DFT results

Within r2SCAN, Co<sub>8</sub>Zr<sub>3</sub>Y [R3m, no. 160] is found to have a DOS(E<sub>F</sub>) of 0.57 per eV per atom.
In<sub>5</sub>Ag<sub>2</sub>Sc<sub>4</sub> [P2/m, no. 10] was studied in r2SCAN, where its DOS(E<sub>F</sub>) equals 0.70 per eV per atom.
Al<sub>5</sub>RhNiSr [Imm2, no. 44] was studied in r2SCAN, where its DOS(E<sub>F</sub>) equals 0.39 per eV per atom.
Ga<sub>5</sub>Co<sub>8</sub>Fe<sub>3</sub> [R-3m, no. 166] was studied in r2SCAN, where its DOS(E<sub>F</sub>) equals 0.31 per eV per atom.